Simulation summary

Formula; Symmetry; Method; Phonon free energy F_ph(50 K) [meV atom⁻¹]; Phonon free energy F_ph(100 K) [meV atom⁻¹]; Phonon free energy F_ph(200 K) [meV atom⁻¹]; Phonon free energy F_ph(298 K) [meV atom⁻¹]; Phonon free energy F_ph(600 K) [meV atom⁻¹]; Phonon free energy F_ph(1000 K) [meV atom⁻¹]
Pt₃O₄; No. 223; r2SCAN; 67; 65; 54; 35; -59; -238
kesterite Cu₂BeSnSe₄; -; r2SCAN; 33; 28; 8; -23; -160; -401
CrHf₃Se₈; No. 166; r2SCAN+rVV10; 26; 21; -2; -35; -182; -437
AuInSe2; I-42m; r2SCAN+rVV10; 21; 13; -16; -56; -224; -506
CrSbS₃; No. 62; r2SCAN+rVV10; 40; 38; 23; -2; -119; -332
ordered GaTe₀.₂₅Se₀.₇₅; No. 186; r2SCAN+rVV10; 28; 23; 0.0; -33; -178; -430
BaCu2SiSe3S; P1; r2SCAN+rVV10; 30; 24; 0.0; -35; -184; -441
GaAlO₃; No. 33; r2SCAN; 81; 81; 75; 64; -5; -149
Ba₂IrO₄; No. 142; r2SCAN; 46; 44; 29; 5; -109; -317
SrBe₃O₄; No. 190; r2SCAN; 98; 97; 91; 80; 18; -117
InAsO₄; No. 62; r2SCAN; 73; 71; 62; 45; -41; -210
Cs₂P₂Se₆; No. 71; r2SCAN+rVV10; 28; 20; -8; -46; -207; -478
C₁₀H₁₆CoO₁₀; No. 2; r2SCAN+U+rVV10; 204; 203; 198; 189; 141; 39
ZnS₂O₆·6H₂O; No. 2; r2SCAN+rVV10; 184; 183; 174; 161; 94; -37
ordered Rb₀.₅K₀.₅NaS; No. 99; r2SCAN+rVV10; 27; 22; 0.0; -33; -177; -429
C₈H₁₂S₂; No. 64; r2SCAN+rVV10; 226; 225; 219; 211; 168; 76
BiRuTe; No. 14; r2SCAN; 27; 22; 1; -31; -174; -424
K₂AgSb; No. 63; r2SCAN+rVV10; 16; 8; -24; -67; -245; -542
Tl₄V₂O₇; No. 164; r2SCAN; 51; 44; 22; -10; -144; -379
YNi₂Ge₂; No. 139; r2SCAN; 31; 27; 9; -21; -154; -391
AgTeO3; P21/m; r2SCAN; 56; 52; 37; 13; -97; -300
CsCl-type LiAg; -; r2SCAN; 36; 30; 8; -23; -162; -404
MnAsS₄; No. 12; r2SCAN+rVV10; 43; 41; 29; 7; -100; -302
CuAuAl₂O₄; No. 187; r2SCAN; 74; 73; 65; 50; -29; -188
B₆O; No. 63; r2SCAN; 139; 139; 138; 135; 103; 16
ordered MgTe₀.₇₅S₀.₂₅; No. 31; r2SCAN+rVV10; 33; 28; 7; -24; -162; -403
DyBi2O4Br; P4/mmm; r2SCAN; 46; 43; 27; 1; -116; -328
Mg₃(BO₃)F₃; No. 176; r2SCAN; 83; 83; 77; 65; -4; -150
Cs₂NaHoCl₆; No. 225; r2SCAN+rVV10; 21; 14; -15; -56; -223; -504
HoPt2In; P63/mmc; r2SCAN; 18; 11; -17; -58; -226; -509
SnSi₂As₄; No. 111; r2SCAN; 36; 33; 14; -14; -142; -370
Y2Ag2Se3S; Cm; r2SCAN; 23; 17; -8; -45; -202; -470